| Compound | Space group | System | Functional | Principal ¹⁴N hyperfine value (smallest in size) [MHz] | Principal ¹⁴N hyperfine value (middle in size) [MHz] | Principal ¹⁴N hyperfine value (largest in size) [MHz] | Core-polarization part of the isotropic ¹⁴N hyperfine coupling [MHz] |
|---|---|---|---|---|---|---|---|
| beta-Si3N4 | P63/m | Mn on Si's site, charge -2, spin 5/2, about Cs symmetry, nucleus: N with 2 Si at 1.64 Å and 1 Mn at 1.99 Å, 1.99 Å from the atom with the most spin | HSE06 | 0.46 | 0.87 | 2.02 | -0.30 |